Y4Mg3Ru (P4/mmm), 99Ru Mössbauer spectrum by r²SCAN → ruthenium isomer shift referenced to metallic ruthenium -0.11 mm/s, Ru quadrupole coupling constant 0.05 mm/s, EFG Vzz (Ru) 0.70 ×10²¹ V/m², electric field gradient asymmetry η at the ruthenium nucleus 0.00
C6H10ClN3 (C2/c) by r2SCAN+rVV10 shifted to the HSE06 gap → static index of refraction (electronic only) 1.71, high-frequency dielectric constant 2.94, n(589 nm) 1.75, Δn (long-wavelength limit) 0.170, Δn(589 nm) 0.184, Abbe number (νd) 25
Y2NiPtC (P4/mmm) by r²SCAN → ⟨V_Bader⟩(Y) 14.5 Å³, ⟨V_Bader⟩(Ni) 15.5 Å³, ⟨V_Bader⟩(Pt) 30.5 Å³, ⟨V_Bader⟩(C) 13.2 Å³
Cs2Rb3TlBr6 (C2/m) by r²SCAN → r2SCAN Eg w/o SOC 4.29 eV
ZnInGaTe3S (P1) by r2SCAN+rVV10 → effective electron mass at 11° to the [11−1] direction 0.18 mₑ, effective electron mass at 18° to the [101] direction 0.22 mₑ, effective electron mass at 24° to the [011] direction 0.36 mₑ
Sr2(HF2)(PF6)F2 (P-1) by r²SCAN → atomic volume 13.1 Å^3/atom
Y3Pd2Au (P21/m) by r²SCAN → K0 90 GPa
Cs3YU2Te6 (C2/m) by r2SCAN+rVV10 → magnetic moment at the U site 2.83 Bohr magnetons